Computed values

Within CCSD(T)//ωB97X-D3(BJ), the gas-phase dissociative ionization e⁻ + BH(NMe3) → B(NMe3)⁺ + H + 2 e⁻ (remark: not checked against measurements; a ground state's spin is unsure) is found to have a thermochemical threshold energy at 0 K of 8.75 eV.

Within B2GP-PLYP-D3(BJ)//ωB97X-D3(BJ), dissociative electron ionisation of isolated Zr(SiCl3)Cl3 to Zr(SiCl3)Cl2⁺ + Cl + 2e⁻ (cation rearranged) (remark: not checked against measurements) is found to have a thermochemical threshold energy at 0 K of 11.37 eV.